Computed values

Mn<sub>2</sub>Sr<sub>3</sub>O<sub>6</sub> (R-3c), temperature: 600 K
functional: r2SCAN+U
cubic forces at classical thermal displacements percent of harmonic: 20
four phonon percent of heat carrying phonons scattering: 8
tunnelling percent of conductivity: 20

ZnFeF4 (Cmmm), at 300 K
functional: r2SCAN+U
cubic forces at classical thermal displacements percent of harmonic: 22
four phonon percent of heat carrying phonons scattering: 14
tunnelling percent of conductivity: 6

CoSnTeO6 (P-31c), at 600 K
functional: r2SCAN+U
cubic forces at classical thermal displacements percent of harmonic: 17
four phonon percent of heat carrying phonons scattering: 10
tunnelling percent of conductivity: 10

Ag2Mn(BO3)2 (R-3), at 300 K
functional: r2SCAN+U
cubic forces at classical thermal displacements percent of harmonic: 14
four phonon percent of heat carrying phonons scattering: 15
tunnelling percent of conductivity: 10

Er2Cu(SO4)2(TeO3)2 (P-1), at 600 K
functional: r²SCAN
cubic forces at classical thermal displacements percent of harmonic: 19
four phonon percent of heat carrying phonons scattering: 25
tunnelling percent of conductivity: 34

RuHfTe (F-43m), temperature: 600 K
functional: r²SCAN
cubic forces at classical thermal displacements percent of harmonic: 18
four phonon percent of heat carrying phonons scattering: 6
tunnelling percent of conductivity: 1

CaSr<sub>3</sub>S<sub>4</sub> (Cmmm), temperature: 600 K
functional: r2SCAN+rVV10
cubic forces at classical thermal displacements percent of harmonic: 24
four phonon percent of heat carrying phonons scattering: 13
tunnelling percent of conductivity: 5

PrHo3S6 (P21/m), at a temperature of 600 K
functional: r²SCAN
cubic forces at classical thermal displacements percent of harmonic: 24
four phonon percent of heat carrying phonons scattering: 8
tunnelling percent of conductivity: 14

MgGaAlO4 (P4122), at 300 K
functional: r²SCAN
cubic forces at classical thermal displacements percent of harmonic: 14
four phonon percent of heat carrying phonons scattering: 2
tunnelling percent of conductivity: 2

MgSrBaAsP (Cmc2<sub>1</sub>), temperature: 600 K
functional: r2SCAN+rVV10
cubic forces at classical thermal displacements percent of harmonic: 25
four phonon percent of heat carrying phonons scattering: 8
tunnelling percent of conductivity: 9

CuCd2(PO4)2 (P-1), at 600 K
functional: r²SCAN
cubic forces at classical thermal displacements percent of harmonic: 20
four phonon percent of heat carrying phonons scattering: 26
tunnelling percent of conductivity: 21

Nb<sub>2</sub>NiO<sub>6</sub> (P321), temperature: 600 K
functional: r2SCAN+U
cubic forces at classical thermal displacements percent of harmonic: 21
four phonon percent of heat carrying phonons scattering: 12
tunnelling percent of conductivity: 45